Calculated properties

crystal, symmetry, system, theory, remark, result
LiZrCu3Au, "R3m, #160", -, PBEsol, -, average DOS within approximately ±0.4 eV of the Fermi level 0.549 states/eV per atom
ZrPtSe2Te2, "P-3m1, #164", "vanadium-for-platinum substitution, 1 out of 4", r2SCAN+rVV10, -, average DOS within approximately ±0.4 eV of the Fermi level 0.291 states/eV per atom; DOS spin polarization near EF 13.13 %; cell spin magnetic moment 1.138 μB; largest local magnetic moment (spin contribution) 1.628 μB
In5N2PAs2, "Cm, #8", "antimony-for-arsenic substitution (Sb_{As}), 1 out of 6", HSE06, -, average DOS within approximately ±0.4 eV of the Fermi level 0.026 states/eV per atom
Cr3Si, Pm-3n, "Nb substituting for Si, 1 in 8", HSE06, -, average DOS within approximately ±0.4 eV of the Fermi level 0.500 states/eV per atom
BaSrPdAg, "F-43m, #216", "nickel-for-silver substitution (Ni_{Ag}), 1 out of 8", PBEsol, -, average DOS within approximately ±0.4 eV of the Fermi level 0.483 states/eV per atom
Ca2PtAl3, "R-3m, #166", "neutral calcium-on-aluminum antisite defect (Ca_{Al}), calculated in a cell of 24 atoms", PBEsol, -, average DOS within approximately ±0.4 eV of the Fermi level 0.485 states/eV per atom
Hf3S2SeTe3, "Cm, #8", "neutral tellurium-on-sulfur antisite defect (Te_{S}) (site 2 of 2), calculated in a cell of 27 atoms", HISS, -, average DOS within approximately ±0.4 eV of the Fermi level 0.051 states/eV per atom
Sc3Hf2ZrN6, "C2/m, #12", "neutral missing nitrogen atom (v_{N}) (site 2 of 2), calculated in a cell of 36 atoms", r2SCAN, -, average DOS within approximately ±0.4 eV of the Fermi level 0.229 states/eV per atom
Ti2ZnN, "P63/mmc, #194", "tantalum-for-titanium substitution (Ta_{Ti}), 1 out of 16", SOGGA11, -, average DOS within approximately ±0.4 eV of the Fermi level 0.543 states/eV per atom
InAg8Te6, "P1, #1", dopants far apart, r2SCAN, -, average DOS within approximately ±0.4 eV of the Fermi level 0.342 states/eV per atom
BaPtIn5, "P4/mmm, #123", "neutral missing barium atom (v_{Ba}), calculated in a cell of 28 atoms", HISS, -, average DOS within approximately ±0.4 eV of the Fermi level 0.328 states/eV per atom
cubic double perovskite Ba2CaReO6, -, "rubidium-for-barium substitution (Rb_{Ba}), 1 out of 8", vdW-DF-cx, -, average DOS within approximately ±0.4 eV of the Fermi level 0.398 states/eV per atom
IrCu3, "P63/mmc, #194", "neutral carbon at an interstitial site (C_{i}), calculated in a cell of 24 atoms", optB88-vdW, -, average DOS within approximately ±0.4 eV of the Fermi level 0.715 states/eV per atom
TaIr, "I41/amd, #141", "titanium-for-tantalum substitution (Ti_{Ta}), 1 out of 18", mBEEF, -, average DOS within approximately ±0.4 eV of the Fermi level 0.549 states/eV per atom
Mg4PbP2As2, "P4/mmm, #123", -, AM05, -, average DOS within approximately ±0.4 eV of the Fermi level 0.497 states/eV per atom
PtSSe, "P-3m1, #164", -, rSCAN, -, average DOS within approximately ±0.4 eV of the Fermi level 0.116 states/eV per atom
La8PtPd5, "I-4, #82", -, HSE06, -, average DOS within approximately ±0.4 eV of the Fermi level 0.791 states/eV per atom
Ba2GaBi5, I4mm, -, r2SCAN, -, average DOS within approximately ±0.4 eV of the Fermi level 0.486 states/eV per atom
In12Se15S, R3m, -, rVV10, -, average DOS within approximately ±0.4 eV of the Fermi level 0.208 states/eV per atom
ZrFe2, "I41/amd, #141", "titanium-for-zirconium substitution (Ti_{Zr}), biaxial ε∥ = -1.5% on (001), doping level 1/8", PBEsol, doubtful, average DOS within approximately ±0.4 eV of the Fermi level 1.011 states/eV per atom; DOS spin polarization near EF -17.08 %; cell spin magnetic moment 22.8 μB; largest local magnetic moment (spin contribution) 1.698 μB
TaCoAl2, P4/mmm, "neutral Al vacancy, 32-atom cell", optB88-vdW, -, average DOS within approximately ±0.4 eV of the Fermi level 0.482 states/eV per atom
Zr2Ag3, "I4/mmm, #139", "niobium-for-zirconium substitution (Nb_{Zr}), 1 out of 10", r2SCAN+D3(BJ), -, average DOS within approximately ±0.4 eV of the Fermi level 0.519 states/eV per atom
LaRuPd2Al4, "R-3m, #166", "neutral aluminum-on-ruthenium antisite defect (Al_{Ru}), calculated in a cell of 32 atoms", MS0, -, average DOS within approximately ±0.4 eV of the Fermi level 0.417 states/eV per atom
V4W3Mn, "P4/mmm, #123", "neutral missing tungsten atom (Va_{W}) (8-fold site), calculated in a cell of 32 atoms", PBEsol, -, average DOS within approximately ±0.4 eV of the Fermi level 0.795 states/eV per atom